Crystal	Case	Method	Remark	¹⁷O quadrupole coupling constant (C_Q) [MHz]
amorphous In-Zn oxide (In:Zn = 2:1)	O atom (bonded to 3 In and 1 Zn; 2.14 Å from the defect) at interstitial H (charge +1; as a hydroxyl; nearest metals Zn at 2.7 Å, In at 2.7 Å, In at 2.9 Å, Zn at 3.0 Å and In at 3.2 Å)	LAK on r2SCAN geometries	such values missed their lab check; a learned potential made the glass	3.47